DFT results

Al(111) (clean surface), ordered monolayer of the alkyne C6H10 (R-C≡CH → RCC* + ½ H2, R = butyl), 4.15 molecules/nm², 2 per cell; r2SCAN+rVV10 on rev-vdW-DF2 geometries (remark: not checked against measurements); bare-substrate work function 4.17 eV